First-principles data

Crystal, Space group, Method, Interband ε2 (0.5 eV), Interband ε2 (0.75 eV), Interband ε2 (1 eV), Interband ε2 (1.25 eV), Interband ε2 (1.5 eV), Interband ε2 (2 eV)
tetragonal Ba2Pt4AuGe3, "P-4m2, tetragonal", r²SCAN, 64, 43, 28, 19, 18, 12